Simulation summary

[vdW-DF] yttrium germanide (Y5Ge3) (P63/mcm, hexagonal), chromium substitutional on germanium (Cr_Ge), 1 out of 12: density of states within about 0.4 eV of the Fermi level = 0.727 states/eV per atom, spin polarisation near the Fermi level = -7.64 %, largest spin moment on one atom = 3.679 μB
[WC] Ca2PdZn4Si3 (P-4m2): density of states within about 0.4 eV of the Fermi level = 0.322 states/eV per atom
[r2SCAN+rVV10] Sc4Ru3In (P4/mmm): density of states within about 0.4 eV of the Fermi level = 0.494 states/eV per atom
[MS1] Co-Ni-Al compound Co3NiAl4 (P4/mmm, tetragonal), copper substitutional on cobalt (Cu_Co) (site 2 of 2), 1 out of 12 (remark: doubtful): density of states within about 0.4 eV of the Fermi level = 0.329 states/eV per atom, spin polarisation near the Fermi level = 5.84 %, net spin moment of the cell = 3.942 μB, largest spin moment on one atom = 1.043 μB
[r2SCAN+rVV10] Y-Ni-Zn compound YNi4Zn8 (C2/m, monoclinic), neutral antisite zinc on the nickel sublattice (Zn_Ni), 26 atoms/cell: density of states within about 0.4 eV of the Fermi level = 0.460 states/eV per atom
[r2SCAN meta-GGA] Zr5TiZn6 (Cmmm): density of states within about 0.4 eV of the Fermi level = 0.487 states/eV per atom
[DFT (PBEsol)] sodium gallium germanide (Na5GaGe2) (P21/m, monoclinic), lead substitutional on gallium (Pb_Ga), 1 out of 4: density of states within about 0.4 eV of the Fermi level = 0.216 states/eV per atom
[DFT (PBEsol)] Sc2SbO2 (I4/mmm, tetragonal), molybdenum substitutional on antimony (Mo_Sb), 1 out of 5: density of states within about 0.4 eV of the Fermi level = 0.283 states/eV per atom, spin polarisation near the Fermi level = 2.25 %, net spin moment of the cell = 2.269 μB, largest spin moment on one atom = 1.496 μB
[r2SCAN meta-GGA] corundum-type titanium sesquioxide, copper substitutional on titanium (Cu_Ti), 1 out of 16: density of states within about 0.4 eV of the Fermi level = 0.419 states/eV per atom
[DFT (PBEsol)] platinum boride (Pt3B) (P6322, hexagonal), aluminum substitutional on boron (Al_B), 1 out of 6: density of states within about 0.4 eV of the Fermi level = 0.507 states/eV per atom
[HSE06 hybrid DFT] Hf6VCN6 (I4/mmm, tetragonal), tungsten substitutional on hafnium (W_Hf) (site 3 of 3), 16.7% W-doped: density of states within about 0.4 eV of the Fermi level = 0.295 states/eV per atom
[optPBE-vdW] TaTi2C3 (P-3m1): density of states within about 0.4 eV of the Fermi level = 0.263 states/eV per atom
[r2SCAN meta-GGA] Mo-Ir-Cu-Al compound MoIr4Cu3Al4 (C2, monoclinic): density of states within about 0.4 eV of the Fermi level = 0.448 states/eV per atom
[DFT (PBEsol)] Zr-Nb-Sn compound Zr3Nb2Sn3 (P63/mcm, hexagonal), indium substitutional on tin (In_Sn), 1 out of 12: density of states within about 0.4 eV of the Fermi level = 0.686 states/eV per atom
[DFT (PBEsol)] Sr-Ir-In-Ga compound SrIrIn2Ga2 (Pmma, orthorhombic), neutral iridium monovacancy (V_Ir), 24 atoms/cell: density of states within about 0.4 eV of the Fermi level = 0.313 states/eV per atom
[r2SCAN meta-GGA] zirconium gold tin carbide (Zr4AuSnC2) (P-6m2, hexagonal), neutral zirconium monovacancy (V_Zr) (site 2 of 2), 32 atoms/cell: density of states within about 0.4 eV of the Fermi level = 0.470 states/eV per atom